At the HSE06 ΔSCF on r2SCAN geometries level, a Ga atom (with a share of the trapped electrons; neighbours O at 1.94, 1.94, 1.96 and 2.03 Å; nearest metal Ga at 2.49 Å; 2.66 Å from the defect) at an O vacancy holding one H (charge -1; as H on metal; the missing O was bonded to 2 Ga and 1 Zn; nearest metals Ga at 1.9 Å, Zn at 2.1 Å, Ga at 2.7 Å, Ga at 3.1 Å and Zn at 3.4 Å) in a-InGaZnO4 (remark: not checked against measurements; a learned potential made the glass; it may ionize in a larger cell; metals trap two of the electrons, and in HSE06 such forms are almost never as stable as charge +1; without the cell's charged background, about 0.2 eV higher per unit of positive charge) shows a ΔBE(Ga 2p) relative to the Ga mean in the defect-free film of -0.89 eV.